Simulation summary

* OH-terminated α-cristobalite SiO2(101) with 4.9 single Si-OH groups per nm², band of the Si-O stretch of OH bonded to Si (the higher in wavenumber of 2 such; one mode per cell) at the reacting site after the step Mg-O-H* + Hf(NMe2)4 → Mg-O-Hf(NMe2)3* + HNMe2 (earlier: MgCp2 binds at O-H and loses Cp as CpH, then H2O replaces the grafted group's Cp with OH, releasing CpH), 1.6 nm² surface cell: r2SCAN+rVV10 (remark: such values missed their lab check in r2SCAN+rVV10; the product may have lower forms) harmonic frequency 997 cm^-1, harmonic frequency with H replaced by D 991 cm^-1